Simulation summary

When AgCuGa (space group Cc) is calculated with PBEsol, the average distance from the Ga site to its 12 nearest neighbors is 2.739 Å.

We ran PBEsol on Ca3Ga6BiSb2 (space group C2/m) and found that its average distance from the Ga site to its 12 nearest neighbors is 3.173 Å.

We ran r2SCAN on Ti2MoGa2 (space group C2/m) and found that its average distance from the Ga site to its 12 nearest neighbors is 2.819 Å.